When Sb_Si in monoclinic Cu2ZnSiSe2Te2 (C2) (substitution level 1/4) is calculated with MS-B86bl, the computed widest gap near the Fermi level is 0.208 eV and the computed gap between filled and empty levels is 0.000 eV.
When In_Mn (next to 4 Co and 4 Mn) in inverse Heusler Mn2CoGa (F-43m) (substitution level 1/16) is calculated with PBEsol+DMFT, the largest lasting moment of a d shell in the paramagnet is 2.705 μB and the largest instantaneous moment of a d shell is 3.067 μB.
When hexagonal La3TiBi5 (P63/mcm) is calculated with HSE12 (remark: doubtful), the density of states within about 0.4 eV of the Fermi level is 0.230 states/eV per atom.
We ran r²SCAN on Sb_Se in orthorhombic BaYAgSSe2 (Cmcm) (substitution level 1/12) and found that its lattice constant a is 4.256 Å, its lattice constant b is 14.08 Å, its lattice constant c is 10.55 Å, its mean distance from the doped site to its 3 nearest neighbours is 2.975 Å and its change in volume per atom is 0.952 %.
When the (010) surface of CsZnAs (C2/m) (4.2 Å film) is calculated with TM (remark: doubtful: it includes the strain energy of another functional's geometry), the surface energy is 0.57 J/m².
We ran r²SCAN on Pb_Ta (next to 13 Mn and 3 Ta) in trigonal TaMn3 (P3m1) (substitution level 1/9) (remark: not the ground state; doubtful: it includes the strain energy of another functional's geometry) and found that its substitution energy is 2.64 eV.
When rhombohedral AgCuZn2(11-20) (R-3m) (film thickness 4.1 Å) is calculated with SOGGA, the work function is 3.89 eV.
We ran OFR2 on a neutral vanadium antisite on the Ta site (site 3 of 5) in trigonal Ta5VC3 (P3m1) (supercell size: 36 atoms) and found that its density of states within about 0.4 eV of the Fermi level is 0.355 states/eV per atom.
We ran revTPSS on monoclinic CsRbLiSb (P21/m) and found that its electron effective mass is 0.19 electron masses.
When Ta_Sr (17-fold site) in orthorhombic Sr3Zn11 (Immm) (Ta doping level: 11.1%) is calculated with HSE06, the density of states within about 0.4 eV of the Fermi level is 0.348 states/eV per atom.
We ran r²SCAN on monoclinic Rb2In2As2O (C2/m) and found that its volume is 27.8 Å³ per atom.
We ran PBEsol on monoclinic Fe2Pd8Au(100) (C2/m) (film thickness 13.2 Å) and found that its magnetic moment is 0.82 μB per atom.
When trigonal Pb3Se2Te(11-20) (P-3m1) (film thickness 8.8 Å) is calculated with HSE06, the computed smallest direct gap is 1.691 eV.
When rhombohedral MgSc2Pd4Sn(11-20) (R-3m) (film thickness 11.4 Å) is calculated with r²SCAN, the mean distance to the nearest neighbour is 2.729 Å, the distance between the film's outermost nuclei is 9.420 Å and the shortest distance between two atoms is 2.658 Å.
We ran r²SCAN on Zn_Cu⁰ (site 2 of 3) in orthorhombic Cu5Zn6 (Immm) (33-atom supercell, Cu-rich conditions) and found that its formation energy is 0.34 eV.
When Mn_Pb (3-fold site) in tetragonal lead(II,IV) oxide (substitution level 1/12) is calculated with r2SCAN+rVV10 (remark: doubtful: the moment doesn't fit the electron count, so bands are partly filled on this k-mesh), the net spin moment of the cell is 3.5 μB and the largest spin moment on one atom is 3.214 μB.